(CH$_{3}$)$_{3}$CNH$_{2}$ on the (110) surface of molybdenum precovered with 10.7 fluorine atoms per nm², 1.12 nm² cell by rev-vdW-DF2 (remark: the layer rearranges into a higher form than its reference, and a lower one may exist; the layer has a lower arrangement that the search missed) => d(N_ads–Mo_surf), shortest 2.32 Å, maximum C–C bond distance in the adsorbate 1.54 Å, adsorbate C–N bond length 1.52 Å